Computed values

[r²SCAN] amorphous In-Ga-O with In:Ga = 1:2, Ga atom (bonded to 5 O; 2.70 Å from the defect) at interstitial H (charge -1; as a hydroxyl; nearest metals Ga at 2.3 Å, Ga at 2.6 Å, Ga at 2.7 Å, In at 2.8 Å and Ga at 3.1 Å) (remark: such values missed their lab check; a learned potential made the glass; metals trap two of the electrons, and in HSE06 such forms are almost never as stable as charge +1; includes a lasting rearrangement of the glass): ⁷¹Ga quadrupole coupling C_Q (eQV_zz/h) = -16.2 MHz, EFG asymmetry parameter η = 0.30
[HSE06 on r²SCAN geometries] In-Ga-Zn oxide (amorphous, 1:3:2 metal atomic ratio), Ga atom (bonded to 4 O; 3.94 Å from the defect) at interstitial H (charge -1; as H on metal; nearest metals Ga at 1.5 Å, Zn at 2.6 Å, Ga at 3.0 Å, Ga at 3.0 Å and Ga at 3.1 Å) (remark: such values missed their lab check; a learned potential made the glass; usually not the lowest form at this charge): ⁷¹Ga quadrupole coupling C_Q (eQV_zz/h) = -20.5 MHz
[r²SCAN with semicore states] a-InGaZnO4 model prepared by cooling at 3 K/ps, Ga atom (bonded to 4 O at 1.79 to 1.91 Å), quenched, defect-free, sample ID 7 (remark: such values missed their lab check; a learned potential made the glass): ⁷¹Ga quadrupole coupling C_Q (eQV_zz/h) = -17.7 MHz
[HSE06 on r²SCAN geometries] amorphous In-Ga-Zn oxide (In:Ga:Zn = 2:1:2), Ga atom (neighbours O at 1.89, 1.90, 1.92 and 2.10 Å; H at 1.71 Å; nearest metal In at 3.11 Å; 1.71 Å from the defect) at an O vacancy holding one H (charge +1; as H on metal; the missing O was bonded to 3 In and 1 Ga; nearest metals Ga at 1.9 Å, In at 2.2 Å, In at 2.4 Å, In at 2.5 Å and Ga at 3.4 Å) (remark: such values missed their lab check; a learned potential made the glass): ⁷¹Ga quadrupole coupling C_Q (eQV_zz/h) = 7.5 MHz, EFG asymmetry parameter η = 0.72